Computed values

Compound & Symmetry & System & Method & Remark & Result \\
\hline
Sc2InGaN4 & No. 166 & - & DFT-PBEsol & - & electron effective mass 0.59 electron masses \\
ilmenite-type CaPbO3 & R-3 & - & SevenNet-0 (machine-learned potential) & - & volume 15 Å³ per atom \\
BiTeF & No. 166 & - & AM05 & doubtful: it includes the strain energy of another functional's geometry & formation energy -1.1 eV per atom \\
HfPtS4 & No. 164 & - & r²SCAN+D3(BJ) & - & volume 21 Å³ per atom \\
Ru2CuAl3 & Cmmm & at 7.5 GPa & DFT-HSE06 & - & volume 13 Å³ per atom \\
AuInI4 & No. 82 & - & PBEsol+D3 & - & formation energy -0.7 eV per atom \\
ScZrCuZn & No. 99 & - & DFT-HSE06 & - & magnetic moment 0.3 μB per atom \\
CdZn3Se3Te & No. 25 & - & PET-OMat-S (machine-learned potential) & without LO-TO splitting & highest zone-center phonon 211 cm⁻¹ \\